According to B3LYP-D4/C-PCM with no outer waters, aqueous [Zr(C5H8NO2)(OH)3(H2O)] (distorted octahedral, singlet, ligand bound by 1 amine N and 1 carboxyl O; ligand, in any protonation state: L-prolinate) has a bond length from Zr to the ligand's carboxyl O of 2.149 Å, a bond length from Zr to the ligand's amine N of 2.403 Å, a shortest bond length from Zr to hydroxide of 1.997 Å, a longest bond length from Zr to hydroxide of 2.011 Å and a bond length from Zr to water of 2.387 Å.